When HfMoO<sub>5</sub> in Pm is calculated with PBE, the theoretical band gap is 0.62 eV.
We ran PBEsol on the In<sub>5</sub>P<sub>2</sub>AsSb<sub>2</sub> (11-20) surface in R3m (4.4 Å slab) and found that its specific surface energy is 0.40 J m⁻².
We ran LDA on a Hf<sub>Sn</sub> center in Ba<sub>2</sub>SnTiO<sub>6</sub> in Fm-3m (substituted fraction x = 1/4) (remark: doubtful: it includes the strain energy of another functional's geometry) and found that its ΔE<sub>sub</sub> is -5.75 eV.
When the zircon-type HfSiO<sub>4</sub> (110) surface (9.4 Å slab) is calculated with LDA (remark: doubtful: it includes the strain energy of another functional's geometry), the specific surface energy is 1.77 J m⁻².
We ran HSE06@PBE on C substituting for Ge in SiGe in Imm2 (under -1.2% of biaxial strain in the (110) plane, 1 in 16) and found that its theoretical widest DOS gap near the Fermi level E<sub>F</sub> is 0.905 eV and its theoretical energy separation between the highest filled and lowest empty states is 0.905 eV. In experiments on Si0.5Ge0.5 (alloy, amorphous), the optical gap is 1.43 eV (film, hydrogenated a-Si,Ge:H, about 50 at.% Ge, magnetron sputtered, Tauc plot).
When S substituting for P (next to 4 Al) in InAl2P2As in P3m1 (1 in 8) is calculated with r2SCAN (remark: doubtful: it includes the strain energy of another functional's geometry), the ΔE<sub>sub</sub> is 0.48 eV.
We ran PBE on a thin (10-10)-oriented layer of Co (~11 Å thick) and found that its magnetization M is 1.67 μB/atom.
When a thin (110)-oriented layer of CdZnTe<sub>2</sub> (~9 Å thick) is calculated with PBE+D3(BJ), the ionization potential is 4.86 eV.
When B<sub>2</sub>AsSb in R3m is calculated with LDA, the a is 3.508 Å and the c-axis lattice parameter is 17.22 Å.
We ran LDA on a thin (11-20)-oriented layer of PdAu (about 8 Å thick, with copper in place of the outermost gold) and found that its DOS within ~0.2 eV of E<sub>F</sub> is 0.876 states/eV per atom.
When tetragonal SiS<sub>2</sub> in I-42d is calculated with HSEsol, the theoretical minimum direct energy gap is 4.030 eV.
We ran PBE on a neutral Ti vacancy in TiCoSi in P31m (27-atom cell, from the pure elements) and found that its E<sub>f</sub> is 3.09 eV.
When Mn substituting for Ti in BaTi2As2O in P4/mmm (1 in 8) is calculated with PBEsol, the ΔE<sub>sub</sub> is 2.12 eV.
When the CSi<sub>2</sub> (100) surface in Imm2 (8.0 Å slab) is calculated with PBE, the E<sub>vac</sub> − E<sub>CBM</sub> is 5.04 eV.
We ran PBEsol on a thin (10-11)-oriented layer of ThCu<sub>2</sub> (about 10 Å thick, with aluminum in place of the outermost copper) and found that its theoretical band gap is 0.00 eV.
We ran PBEsol on a thin (001)-oriented layer of BaPtSi (approximately 10 Å thick, indexed in the unit cell of the ordered structure) and found that its E<sub>vac</sub> − E<sub>F</sub> is 3.05 eV.
We ran HSE06 on SeS2 in C2 (remark: doubtful: it includes the strain energy of another functional's geometry) and found that its alloy formation energy referenced to the P3221 phases of selenium and sulfur is 33.83 meV per atom.
We ran PBEsol on the CsTaTe₃(101̄0) surface in P6₃/mmc, No. 194 (20.7 Å slab) and found that its DOS within ~0.2 eV of E<sub>F</sub> is 0.394 states/eV per atom.
We ran LDA on the (001) surface of TiGeSi in P2/c (12.1 Å film) (remark: doubtful: it includes the strain energy of another functional's geometry) and found that its specific surface energy is 2.02 J m⁻².
When the α-Co<sub>2</sub>Si (001) surface (7.0 Å slab) is calculated with PBEsol, the E<sub>vac</sub> − E<sub>F</sub> is 4.76 eV.
We ran r2SCAN on RhCo in R-3m and found that its magnetization M is 1.39 μB/atom.
We ran PBEsol on the TiTaSiGe (100) surface in Pmmn (7.2 Å slab) (remark: doubtful: it includes the strain energy of another functional's geometry) and found that its specific surface energy is 2.04 J m⁻².
We ran vdW-DF-cx on the CdHgAsI (11-20) surface in R3m (8.9 Å slab) and found that its ionization potential is 4.89 eV.
When the In<sub>2</sub>SeS (100) surface in Pmn2<sub>1</sub> (6.1 Å slab) is calculated with PET-OMat-S (machine-learned potential), the specific surface energy is 0.49 J m⁻².